HSE06 with spin-orbit coupling gives GeSe₂S [P2₁/c, no. 14] a calculated band gap of 2.45 eV.